Computed values

- TiN(100) (clean surface), reaction [C2H6N]* + Mo(C6H6)2 → [C2H6N]Mo(C6H6)* + C6H6 at a full inhibitor layer of bis(dimethylamino)dimethylsilane (bound by SiMe2(NMe2)2 → SiC4H12N* + C2H6N*; 1.1 per nm²), less one molecule per cell,, 1.78 nm² supercell, gas pressure 10 Pa: transition-state theory on optB88-vdW//r²SCAN+rVV10 (remark: not checked against measurements; a structure isn't fully relaxed; from a constrained structure, not a true saddle; its electronic state is in doubt; with estimated vibrations) log10 of the net turnover frequency in s⁻¹ at 150 °C, neglecting competing reactions -15.9, log10 of the net turnover frequency in s⁻¹ at 250 °C, neglecting competing reactions -12.8, log10 of the net turnover frequency in s⁻¹ at 350 °C, neglecting competing reactions -10.7